Crystal & Symmetry & System & Functional & Result \\
\hline
tantalum rhenium boride (Ta$_{3}$Re$_{2}$B$_{2}$) & Cmmm & (170) face & r2SCAN & work function 4.7 eV \\
Ba2ScSbO6 & Fm-3m & temperature: 300 & HSE06 & lattice thermal conductivity along c at 300 K by the Boltzmann equation in HSE06 8.31 W/(m K) \\
potassium praseodymium tin selenide (KPrSnSe$_{3}$) & P3m1 & (01$\bar{1}$1) face & r2SCAN+rVV10 & surface energy 0.5 J/m² \\
BaBe2P2 & P-3m1 & temperature: 300, grain: 50 & Boltzmann equation in PET-MAD, on a structure that the potential relaxed and DFT didn't & mean lattice thermal conductivity at 300 K by the Boltzmann equation in a learned potential 10.71 W/(m K); lattice thermal conductivity in its best direction at 300 K by the Boltzmann equation in a learned potential 11.36 W/(m K); lattice thermal conductivity in its worst direction at 300 K by the Boltzmann equation in a learned potential 9.39 W/(m K); ratio of the best direction's lattice thermal conductivity to the worst's at 300 K by the Boltzmann equation in a learned potential 1.21; mean lattice thermal conductivity with one isotope of each element at 300 K by the Boltzmann equation in a learned potential 10.77 W/(m K); mean width of the phonons, as a share of their frequency, at 300 K by the Boltzmann equation in a learned potential 1.34 % \\